First-principles data

Formula & Space group & Method & Result \\
\hline
Al$_3$Sc$_2$Zn & Pmm2 & r2SCAN meta-GGA & plasma frequency 4.32 eV; rms Fermi velocity 5.62 ×10⁵ m/s; resistivity times mean free path 15.6 ×10⁻¹⁶ Ω m²; lowest plasma frequency 3.84 eV; highest plasma frequency 5.03 eV; resistivity times mean free path along best axis 11.5 ×10⁻¹⁶ Ω m² \\
Cs$_2$KLiTe$_2$ & Ibam & r2SCAN+rVV10 & theoretical least direct gap with spin-orbit coupling 2.51 eV \\
LaNiAu & C2/m & r2SCAN meta-GGA & states at Fermi level with spin-orbit coupling 0.65 per eV per atom \\
Cs$_2$CeS$_2$Cl$_2$ & I4/mmm & r2SCAN+rVV10 & electron density of states mass 45 m_e; effective density of conduction states at 300 K 7.6e+21 per cm³; distance to the next conduction band 0.03 eV; hole mass 0.71 m_e; hole density of states mass 1.7 m_e; effective density of valence states at 300 K 5.6e+19 per cm³ \\
AgGa$_2$Rh$_2$ & P4/mbm & r2SCAN meta-GGA & volume 14.8 Å³/atom \\
DyRuSi & Pnma & r2SCAN meta-GGA & elastic constant (C11) 235 GPa; elastic constant (C12) 96.2 GPa; elastic constant (C13) 97.7 GPa; elastic constant (C22) 211 GPa; elastic constant (C23) 132 GPa; elastic constant (C33) 179 GPa \\
InSbO4 & Cmmm & HSE06 hybrid DFT & theoretical band gap 2.49 eV \\
SrIrCu & Imma & r2SCAN meta-GGA & unscreened plasma energy of free electrons 3.86 eV; least unscreened plasma energy over polarisations 2.82 eV; lowest plasmon 12.14 eV; plasmonic quality −ε1/ε2 at 633 nm 0.09; sunlight absorbed by an opaque piece 43 %; daylight through a 10 nm film 25 % \\
Bi$_2$Zr & I4/mcm & r2SCAN+rVV10 & electrons per atom (filled shells, Zr 4d) 3.2; band centre from the Fermi level (filled shells, Zr 4d) -2.01 eV; electrons per atom (filled shells, Bi 6s) 1.7; band centre from the Fermi level (filled shells, Bi 6s) -11.11 eV; electrons per atom (filled shells, Bi 6p) 3.3; band centre from the Fermi level (filled shells, Bi 6p) -2.88 eV \\
LaPt$_2$Si$_2$ & P2$_1$/c & r2SCAN meta-GGA & plasma frequency 3.54 eV; rms Fermi velocity 4.90 ×10⁵ m/s; resistivity times mean free path 20.0 ×10⁻¹⁶ Ω m²; lowest plasma frequency 1.75 eV; highest plasma frequency 4.86 eV; resistivity times mean free path along best axis 11.0 ×10⁻¹⁶ Ω m² \\
AgAu$_2$Ca$_2$ & Immm & r2SCAN meta-GGA & permittivity at 633 nm (ε1) -11; permittivity at 633 nm (ε2) 8.3 \\
Sc4GeCBi & Cmcm & r2SCAN meta-GGA & absorption of a small sphere in water (400 to 700 nm) 13 μm²/μm³; absorption of a small sphere in water (700 to 1350 nm) 5.9 μm²/μm³ \\
O$_8$Sr$_2$Zr$_3$ & C2/m & r2SCAN meta-GGA & elastic constant (C11) 156 GPa; elastic constant (C12) 58.7 GPa; elastic constant (C13) 77.1 GPa; elastic constant (C22) 233 GPa; elastic constant (C23) 105 GPa; elastic constant (C33) 201 GPa \\
CeO$_6$SbV & P$\bar{3}$1c & r2SCAN+U & other spins edge below the valence band top 2.14 eV; other spins edge above the conduction band bottom 0.28 eV \\
AmO$_6$Sr$_2$U & P2$_1$/c & r2SCAN+U & magnetisation 0.51 T \\
IrZn3 & I4/mmm & r2SCAN meta-GGA & absorption of a small sphere in water (400 to 700 nm) 20 μm²/μm³; absorption of a small sphere in water (700 to 1350 nm) 5.5 μm²/μm³ \\
C9H12LiNO3 & P-1 & r2SCAN+rVV10 & bulk modulus 13 GPa \\
Br$_6$Li$_2$MnSn & R3 & r2SCAN+U+rVV10 & nearest neighbours (Li–Br) 2.64 Å; nearest neighbours (Mn–Br) 2.68 Å; nearest neighbours (Sn–Br) 2.92 Å \\
VNi4Ir & C2/m & r2SCAN meta-GGA & resistivity times mean free path along worst axis 10.9 ×10⁻¹⁶ Ω m²; spin polarisation of current 15 % \\
Al$_2$CaN$_4$Si & Pmn2$_1$ & r2SCAN meta-GGA & hole mass (along a) 2.9 m_e; hole mass (along c) 8.3 m_e; hole mass (along b) 8.7 m_e \\
GeS$_4$Sc$_5$ & I4/m & r2SCAN meta-GGA & states at the Fermi level 0.41 per eV per atom \\
Sr3AlP3 & Pnma & r2SCAN+rVV10 shifted to the HSE06 gap & theoretical onset above band gap 0.46 eV; onset of direct absorption at 10 per μm 2.81 eV; direct absorption at 589 nm 1.9 per μm; efficiency of an ideal solar cell 0.5 μm thick by direct absorption 19.4 % \\
CoLa$_6$PtRh$_2$ & R3 & r2SCAN meta-GGA & shear modulus 14.6 GPa; Young's modulus 39.6 GPa; Poisson ratio 0.35; density 7.33 g/cm³; hydrostatic bulk modulus 45.3 GPa; universal anisotropy index 0.26 \\
Ag$_2$AsO$_4$Rb & I$\bar{4}$2m & r2SCAN with spin–orbit coupling & valence spin splitting 0.00 meV; conduction spin splitting 0.00 meV \\